DFT results

compound & case & functional & remark & vertical ionization energy [eV] & adiabatic ionization energy [eV] & vertical electron affinity [eV] & adiabatic electron affinity [eV] & anion vertical detachment energy [eV] \\
\hline
gaseous In(O2CH) & name: (formato)indium & B2GP-PLYP-D3(BJ)//ωB97X-D3(BJ) & not checked against measurements & 9.28 & 9.15 & 0.19 & 0.28 & 0.42 \\